At the TASK level, a complex of one sulfur vacancy and 2 hydrogen atoms near the interface of amorphous Al2O3 on single-layer MoS2 (interface 1, 1.5 Å deep in the monolayer MoS2) (remark: one site in one model; shallow levels aren't counted) shows a stable charge with the Fermi level at the VBM of monolayer MoS2 of 2 e and a stable charge with the Fermi level at the CBM of monolayer MoS2 of 0.00 e.